{"formula": "CaCu6Ga12 intermetallic", "sg": "R-3m, no. 166", "xc": "r²SCAN", "interband ε2 (3 eV)": 11, "interband ε2 (5 eV)": 5.1}
{"formula": "CrTi2Se4", "sg": "C2/m", "xc": "r²SCAN", "volume [Å³ per atom]": 20.3}
{"formula": "CmCl5", "sg": "P-1", "xc": "r2SCAN+rVV10", "electron mass (at 10° from [1−11]) [m_e]": 2.5, "electron mass (at 27° from a) [m_e]": 14}
{"formula": "LaY3Ag2 intermetallic", "sg": "P4/mmm, no. 123", "xc": "r²SCAN", "bulk modulus [GPa]": 48}